(H₃O)UO₂(PO₄) (P2₁, #4) by r2SCAN+rVV10 → formation energy per atom -2.20 eV atom⁻¹
TiWC2 (I41/amd) by DFT (r2SCAN) → atomic volume 10.2 Å3/atom
PbFCl-type CaBrF (P4/nmm, #129) by hybrid DFT (HSE06) → formation energy per atom -3.16 eV atom⁻¹
gadolinium scandium oxide (GdScO₃) (Pnma, #62) by DFT (r2SCAN) → largest atom-resolved magnetic moment 6.85 μ_B, saturation magnetization 0.00 T, ferromagnetic stabilization energy relative to the lowest competing magnetic order -2 meV per magnetic atom
Tl2PbF4 (I4/mmm) by DFT-PBE → atomic volume 23.4 Å3/atom
lithium copper sulfide (LiCuS) (F4̄3m, #216) by DFT-PBE → net magnetization 0.00 μ_B/atom
Gd2Lu3Pb3 (P63/mcm) by DFT (r2SCAN) → largest atom-resolved magnetic moment 7.35 μ_B, saturation magnetization 0.00 T, modulus of the electron spin polarization P(EF) 0.0 %, ferromagnetic stabilization energy relative to the lowest competing magnetic order -3 meV per magnetic atom
BeSnF4 (P4/n) by rev-vdW-DF2 → calculated ΔE (lowest direct gap − fundamental gap, free-standing 1L) 0.00 eV, depth of the highest occupied state below the vacuum level in an isolated layer 6.71 eV, vacuum level offset ΔE_vac between the two sides of an isolated layer 0.00 eV, calculated Eg(monolayer) − Eg(bulk) 1.01 eV, isolated-layer net areal moment density m/A 0 μB per nm²